When holes in GaScCu$_2$O$_4$ [P$\bar{3}$m1] is calculated with HSE06 + spin-orbit coupling, the S (600 K, doping 1e+18 cm⁻³) is 849 μV/K, the S (600 K, doping 1e+19 cm⁻³) is 650 μV/K, the S (600 K, doping 1e+20 cm⁻³) is 452 μV/K and the S (600 K, doping 1e+21 cm⁻³) is 252 μV/K.
We ran r²SCAN + spin-orbit coupling on electrons in Ag$_2$S (silver(I) sulfide) [Cmcm] and found that its S (600 K, doping 1e+18 cm⁻³) is -486 μV/K, its S (600 K, doping 1e+19 cm⁻³) is -290 μV/K, its S (600 K, doping 1e+20 cm⁻³) is -128 μV/K and its S (600 K, doping 1e+21 cm⁻³) is -75 μV/K.
We ran r²SCAN + spin-orbit coupling on electrons in BaZn$_3$V$_2$O$_{10}$H$_2$ [R$\bar{3}$m] and found that its S (600 K, doping 1e+18 cm⁻³) is -771 μV/K, its S (600 K, doping 1e+19 cm⁻³) is -572 μV/K, its S (600 K, doping 1e+20 cm⁻³) is -374 μV/K and its S (600 K, doping 1e+21 cm⁻³) is -175 μV/K.
When electrons in ZnGa2GeN4 [I-42m] is calculated with HSE06 + spin-orbit coupling, the S (600 K, doping 1e+18 cm⁻³) is -380 μV/K, the S (600 K, doping 1e+19 cm⁻³) is -193 μV/K and the S (600 K, doping 1e+20 cm⁻³) is -61 μV/K.
We ran HSE06 + spin-orbit coupling on electrons in SnAu$_2$CaS$_4$ [I222] and found that its S (600 K, doping 1e+18 cm⁻³) is -484 μV/K, its S (600 K, doping 1e+19 cm⁻³) is -289 μV/K, its S (600 K, doping 1e+20 cm⁻³) is -116 μV/K and its S (600 K, doping 1e+21 cm⁻³) is -33 μV/K.
When holes in AlLaTe$_2$ [Pm] is calculated with r²SCAN + spin-orbit coupling (remark: The undoped crystal's own electrons and holes change the coefficient by 10 μV/K or more up to 10¹⁸ per cm³ at 600 K and up to 10¹⁹ at 900 K, and the second set's often at heavier doping and lower temperature too. Those values hang on the gap, and on giving electrons and holes the same relaxation time. r2SCAN usually makes a gap too narrow. HSE06 gives these bands a gap of 0.56 eV), the S (600 K, doping 1e+18 cm⁻³) is 410 μV/K, the S (600 K, doping 1e+19 cm⁻³) is 267 μV/K, the S (600 K, doping 1e+20 cm⁻³) is 122 μV/K and the S (600 K, doping 1e+21 cm⁻³) is 69 μV/K.
We ran HSE06 + spin-orbit coupling on holes in ZnMg$_2$CaF$_8$ [Cmmm] and found that its S (600 K, doping 1e+18 cm⁻³) is 832 μV/K, its S (600 K, doping 1e+19 cm⁻³) is 633 μV/K, its S (600 K, doping 1e+20 cm⁻³) is 434 μV/K and its S (600 K, doping 1e+21 cm⁻³) is 235 μV/K.
When holes in Pd$_3$Ca$_2$Ge [R$\bar{3}$m] is calculated with r²SCAN + spin-orbit coupling (remark: The undoped crystal's own electrons and holes change the coefficient by 10 μV/K or more up to 10²¹ per cm³ at 300 K, up to 10²¹ at 600 K and up to 10²¹ at 900 K, and the second set's often at heavier doping and lower temperature too. Those values, of which some even have their sign reversed, hang on the overlap, and on giving electrons and holes the same relaxation time), the S (600 K, doping 1e+18 cm⁻³) is -13 μV/K, the S (600 K, doping 1e+19 cm⁻³) is -13 μV/K, the S (600 K, doping 1e+20 cm⁻³) is -13 μV/K and the S (600 K, doping 1e+21 cm⁻³) is -10 μV/K.
We ran r²SCAN + spin-orbit coupling on holes in Zn$_2$AgF$_5$ [Cmcm] and found that its S (600 K, doping 1e+18 cm⁻³) is 811 μV/K, its S (600 K, doping 1e+19 cm⁻³) is 613 μV/K, its S (600 K, doping 1e+20 cm⁻³) is 414 μV/K and its S (600 K, doping 1e+21 cm⁻³) is 212 μV/K.
When electrons in Pr$_2$O$_2$S (praseodymium oxysulfide) [P$\bar{3}$m1] is calculated with HSE06 hybrid DFT, the S (600 K, doping 1e+18 cm⁻³) is -587 μV/K, the S (600 K, doping 1e+19 cm⁻³) is -389 μV/K, the S (600 K, doping 1e+20 cm⁻³) is -201 μV/K and the S (600 K, doping 1e+21 cm⁻³) is -69 μV/K.
When holes in hexagonal cadmium telluride is calculated with HSE06 + spin-orbit coupling, the S (600 K, doping 1e+18 cm⁻³) is 563 μV/K, the S (600 K, doping 1e+19 cm⁻³) is 367 μV/K, the S (600 K, doping 1e+20 cm⁻³) is 183 μV/K and the S (600 K, doping 1e+21 cm⁻³) is 56 μV/K.
When holes in TbRbS$_2$ [R$\bar{3}$m] is calculated with HSE06 hybrid DFT, the S (600 K, doping 1e+18 cm⁻³) is 654 μV/K, the S (600 K, doping 1e+19 cm⁻³) is 456 μV/K, the S (600 K, doping 1e+20 cm⁻³) is 262 μV/K and the S (600 K, doping 1e+21 cm⁻³) is 100 μV/K.